Calculated properties

TaLaN₃ [Imma] by DFT (r2SCAN) => largest atom-resolved magnetic moment 0.33 Bohr magnetons, saturation magnetization 0.17 T, magnitude of the spin polarisation P at the Fermi energy 84 %, energy change from FM to the most stable non-FM ordering 12 meV per magnetic atom
NbGa₁₅Se₄₀ [P1] by r2SCAN+rVV10 (remark: the magnetic order is undecided) => largest atom-resolved magnetic moment 1.12 Bohr magnetons, saturation magnetization 0.02 T, energy change from FM to the most stable non-FM ordering -1 meV per magnetic atom
Li₁₂MgFe₃H₄P₈O₃₂ [P1̄] by r2SCAN+U (remark: the magnetic order is undecided) => largest atom-resolved magnetic moment 3.46 Bohr magnetons, saturation magnetization 0.08 T, energy change from FM to the most stable non-FM ordering -1 meV per magnetic atom
AuCuZr [I4mm] by DFT (r2SCAN) (remark: the magnetic order is undecided) => largest atom-resolved magnetic moment 0.20 Bohr magnetons, saturation magnetization 0.08 T, magnitude of the spin polarisation P at the Fermi energy 30 %, energy change from FM to the most stable non-FM ordering -1 meV per magnetic atom
Y8NbPd7Bi8 [F-43m] by DFT (r2SCAN) => largest atom-resolved magnetic moment 2.02 Bohr magnetons, saturation magnetization 0.00 T, magnitude of the spin polarisation P at the Fermi energy 0.00 %, energy change from FM to the most stable non-FM ordering -53 meV per magnetic atom
WCaF₆ [R3̄] by r2SCAN+U (remark: the magnetic order is undecided) => largest atom-resolved magnetic moment 0.96 Bohr magnetons, saturation magnetization 0.18 T, energy change from FM to the most stable non-FM ordering 0.0 meV per magnetic atom
antiperovskite InMn₃N [Pm3̄m] by DFT (r2SCAN) => largest atom-resolved magnetic moment 3.29 Bohr magnetons, saturation magnetization 0.59 T, magnitude of the spin polarisation P at the Fermi energy 12 %, energy change from FM to the most stable non-FM ordering -99 meV per magnetic atom [lab value: saturation moment per atom 0.618 μB (perovskite, ferromagnetic, per Mn atom)]
Ga₉Mn₃Si [P6₃/mmc] by DFT (r2SCAN) => largest atom-resolved magnetic moment 2.75 Bohr magnetons, saturation magnetization 0.00 T, magnitude of the spin polarisation P at the Fermi energy 0.00 %, energy change from FM to the most stable non-FM ordering -72 meV per magnetic atom
FeHo₃B₇ [Cmcm] by DFT (r2SCAN) (remark: 4f moments left out; the magnetic order is undecided) => largest atom-resolved magnetic moment 0.34 Bohr magnetons, saturation magnetization 0.05 T, magnitude of the spin polarisation P at the Fermi energy 8 %, energy change from FM to the most stable non-FM ordering 1 meV per magnetic atom
NbErSi [P4/nmm] by DFT (r2SCAN) (remark: 4f moments left out) => largest atom-resolved magnetic moment 0.19 Bohr magnetons, saturation magnetization 0.12 T, magnitude of the spin polarisation P at the Fermi energy 26 %
Sc₄NiZn₃Ag₈F₂₈ [P1̄] by DFT (r2SCAN) (remark: the magnetic order is undecided) => largest atom-resolved magnetic moment 1.72 Bohr magnetons, saturation magnetization 0.04 T, energy change from FM to the most stable non-FM ordering 0.0 meV per magnetic atom
Ni₇CaBa₈F₃₂ [P1] by r2SCAN+U (remark: the magnetic order is undecided) => largest atom-resolved magnetic moment 1.74 Bohr magnetons, saturation magnetization 0.03 T, energy change from FM to the most stable non-FM ordering -24 meV per magnetic atom